First-principles data

[DFT (r2SCAN)] InGaAl2O6 (space group R3), +3% uniaxial strain along [11-20] (remark: doubtful): hole conductivity effective mass (directional harmonic mean) = 1.685 m_0
[DFT-LDA] ZrPtS2Se2 (space group P2/m) (remark: doubtful: the gap is so narrow that the bands may be inverted): hole conductivity effective mass (directional harmonic mean) = 0.460 m_0
[DFT (r2SCAN)] AgBiO2 (space group P4mm, No. 99): hole conductivity effective mass (directional harmonic mean) = 0.549 m_0
[optB88-vdW] ordered W0.25Mo0.75S2 (space group P-6m2, No. 187), (0001)-plane biaxial strain: +1%: hole conductivity effective mass (directional harmonic mean) = 0.682 m_0
[optB88-vdW] MgFBr (space group P63/mmc, No. 194), uniaxial strain ∥ [1-100]: +2.4%, transverse dimensions constant: hole conductivity effective mass (directional harmonic mean) = 1.754 m_0, strain energy = -0.788 meV per atom, uniaxial normal stress (compression negative) = 0.710 GPa
[DFT (r2SCAN)] SnGa4Se7 (space group Pc), +0.5% uniaxial strain along [001] (remark: doubtful): hole conductivity effective mass (directional harmonic mean) = 1.656 m_0
[GLLB-SC] CsO (caesium peroxide) (space group Immm, No. 71), uniaxial strain ε = +1% along [001]: hole conductivity effective mass (directional harmonic mean) = 1.874 m_0
[DFT (PBE)] Zr2CoAuSn2 (space group R3m) (remark: doubtful): hole conductivity effective mass (directional harmonic mean) = 0.530 m_0
[DFT (PBEsol)] MgCd2ZnS4 (space group Pm), +2.4% biaxial strain in the (001) plane: hole conductivity effective mass (directional harmonic mean) = 0.449 m_0, strain energy = 7.321 meV per atom, mean in-plane stress σ∥ (positive = tensile) = 2.153 GPa
[DFT (PBE)] GaAl2As2P (space group Cm): hole conductivity effective mass (directional harmonic mean) = 0.218 m_0
[AM05] Sr2BiNbO6 (space group Amm2, No. 38) (remark: doubtful): hole conductivity effective mass (directional harmonic mean) = 2.181 m_0
[DFT (r2SCAN)] YScLa2O6 (space group P-3m1) (remark: doubtful): hole conductivity effective mass (directional harmonic mean) = 3.728 m_0
[DFT (PBEsol)] Ba2ScNbO6 (space group P4/mmm), +2% uniaxial strain along [110] (remark: doubtful): hole conductivity effective mass (directional harmonic mean) = 1.627 m_0
[rSCAN] Sc4HfGeSi2O14 (space group Cm, No. 8) (remark: doubtful): hole conductivity effective mass (directional harmonic mean) = 4.293 m_0
[DFT (PBE)] BiSbTe3 (space group Pnma): hole conductivity effective mass (directional harmonic mean) = 0.169 m_0; vs lab value: BiSbTe3 (R-3m): hole mass 0.14 m_e (single crystal, cyclotron mass, p-type metallic sample, Shubnikov-de Haas oscillations)
[DFT-LDA] LaScB2O6 (space group R-3, No. 148), uniaxial strain ε = +1.5% along [11-20] (remark: doubtful): hole conductivity effective mass (directional harmonic mean) = 1.794 m_0
[DFT (r2SCAN)] ilmenite-type magnesium metagermanate (remark: doubtful): hole conductivity effective mass (directional harmonic mean) = 2.032 m_0
[LAK] K2GeBr6 (space group P21/c, No. 14) (remark: doubtful): hole conductivity effective mass (directional harmonic mean) = 1.850 m_0
[DFT (r2SCAN)] InGa2AlAs4 (space group P-4m2), -3.6% uniaxial strain along [100]: hole conductivity effective mass (directional harmonic mean) = 0.138 m_0, strain energy = 11.31 meV per atom, uniaxial normal stress (compression negative) = -4.227 GPa
[AM05] LiPb2O6I (space group Fm-3m, No. 225), (111) plane strained biaxially by +3%, remaining dimensions unchanged (remark: doubtful): hole conductivity effective mass (directional harmonic mean) = 1.803 m_0
[DFT-LDA] MgZn2O3 (space group C2/m, No. 12), uniaxial strain ε = +1.6% along [100]: hole conductivity effective mass (directional harmonic mean) = 1.193 m_0, strain energy = 1.730 meV per atom, uniaxial normal stress (compression negative) = 3.637 GPa
[DFT (PBEsol)] CdZrO3 (cadmium zirconate) (space group R3c, No. 161), (10-10) plane strained biaxially by +1%, remaining dimensions unchanged: hole conductivity effective mass (directional harmonic mean) = 2.218 m_0, mean in-plane stress σ∥ (positive = tensile) = 3.626 GPa
[DFT (PBE)] ordered Ga0.25Al0.75N (space group Pm, No. 6), uniaxial strain ∥ [100]: -3%, transverse dimensions constant: hole conductivity effective mass (directional harmonic mean) = 0.652 m_0, strain energy = 11.44 meV per atom, uniaxial normal stress (compression negative) = -11.02 GPa
[DFT (PBEsol)] ordered Mg0.6Zn0.4O (space group R-3m, No. 166): hole conductivity effective mass (directional harmonic mean) = 1.087 m_0
[DFT (PBEsol)] TiSiC2 (space group P3m1) (remark: doubtful): hole conductivity effective mass (directional harmonic mean) = 1.966 m_0
[MS2] Bi5SbSeTe8, two-dimensional crystal, -2% in-plane biaxial strain: hole conductivity effective mass (directional harmonic mean) = 0.295 m_0, strain energy = 6.242 meV per atom, average in-plane stress σ2D (+ tensile, − compressive) = -1.601 N/m
[DFT (r2SCAN)] KCaZrBiO6 (space group F-43m, No. 216) (remark: doubtful): hole conductivity effective mass (directional harmonic mean) = 1.407 m_0
[WC] AgLiNb2O6 (space group R3), on the lattice of NaLiNb2O6 (remark: doubtful): hole conductivity effective mass (directional harmonic mean) = 1.962 m_0
[DFT-LDA] Al6Sb5As (space group Pm, No. 6): hole conductivity effective mass (directional harmonic mean) = 0.177 m_0
[DFT (PBEsol)] Cu8O3S (space group P-42m, No. 111), uniaxial strain ε = +1% along [110]: hole conductivity effective mass (directional harmonic mean) = 0.340 m_0, strain energy = -0.013 meV per atom, uniaxial normal stress (compression negative) = -0.007 GPa
[RPBE] rutile GeO2 (space group P42/mnm): hole conductivity effective mass (directional harmonic mean) = 1.386 m_0
[r2SCAN+D3(BJ)] Mo2SSe2Te (space group P21/m, No. 11), (001)-plane biaxial strain: -1.2%: hole conductivity effective mass (directional harmonic mean) = 1.279 m_0, strain energy = 4.218 meV per atom, mean in-plane stress σ∥ (positive = tensile) = -2.546 GPa